Q: What does PET-MAD-S 1.6 (machine-learned potential) give for Sc3Al2N5 (R-3m)?
A: The V/N is 10 Å3/atom.

Q: What does DFT-LDA give for millerite (NiS) (R3m)?
A: The near-Fermi-level density of states (DOS, window half-width ≈ 0.2 eV) is 0.456 states/eV per atom.